* TiCr2Ge6 [C222]: BLYP DOS within ~0.2 eV of E<sub>F</sub> 0.491 states/eV per atom, spin polarisation of the electronic states near the Fermi level 10.01 %, highest spin magnetic moment among all atomic sites 1.617 Bohr magnetons
* tetragonal Na<sub>2</sub>Re<sub>2</sub>AsP [P4mm], (001) in-plane biaxial strain of +3%: r2SCAN DOS within ~0.2 eV of E<sub>F</sub> 0.528 states/eV per atom
* orthorhombic ZrTiSiGe [Pmmm]: PBE DOS within ~0.2 eV of E<sub>F</sub> 0.544 states/eV per atom, average electron speed at the Fermi level 3.533 10⁵ m/s
* tetragonal LaRhSi<sub>3</sub> [I4mm]: PBE DOS within ~0.2 eV of E<sub>F</sub> 0.364 states/eV per atom, direction-averaged Drude plasma frequency 4.050 eV, Drude plasma frequency for light polarized in the basal plane 4.188 eV, c-axis unscreened plasma energy 3.759 eV, product of resistivity and electron mean free path, averaged over directions 17.34 10⁻¹⁶ Ω m², basal-plane ρλ 16.49 10⁻¹⁶ Ω m²
* hexagonal VAl [P-6m2]: PBEsol DOS within ~0.2 eV of E<sub>F</sub> 0.714 states/eV per atom, average electron speed at the Fermi level 3.562 10⁵ m/s
* trigonal VWSSe<sub>3</sub> [P3m1]: PBE DOS within ~0.2 eV of E<sub>F</sub> 0.190 states/eV per atom, spin polarisation of the electronic states near the Fermi level -27.34 %, highest spin magnetic moment among all atomic sites 1.077 Bohr magnetons
* rhombohedral Sc<sub>3</sub>SbTe<sub>6</sub> [R3m]: PBE+D3(BJ) DOS within ~0.2 eV of E<sub>F</sub> 0.103 states/eV per atom
* monoclinic HfZrCN [P2/m]: MS2 DOS within ~0.2 eV of E<sub>F</sub> 0.243 states/eV per atom
* hexagonal chromium nitride [P-6m2], [1-100], [11-20] shear strain component = +1.12%: LAK DOS within ~0.2 eV of E<sub>F</sub> 0.735 states/eV per atom, average electron speed at the Fermi level 3.226 10⁵ m/s, ΔE vs. the undeformed cell 0.824 meV per atom, tangential stress 2.858 GPa
* rhombohedral copper indium telluride [R-3m]: LDA (VWN) DOS within ~0.2 eV of E<sub>F</sub> 0.600 states/eV per atom, average electron speed at the Fermi level 6.677 10⁵ m/s
* hexagonal MoAsBr [P-6m2], constrained to the MoPBr lattice: rVV10 DOS within ~0.2 eV of E<sub>F</sub> 0.959 states/eV per atom
* tetragonal MnFeNi<sub>6</sub> [P4/mmm], uniaxial strain ∥ [001]: +3%, transverse dimensions constant: LDA DOS within ~0.2 eV of E<sub>F</sub> 0.902 states/eV per atom, spin polarisation of the electronic states near the Fermi level -17.51 %, highest spin magnetic moment among all atomic sites 3.029 Bohr magnetons, ΔE vs. the undeformed cell 8.900 meV per atom, uniaxial stress (+ tensile, − compressive) 9.134 GPa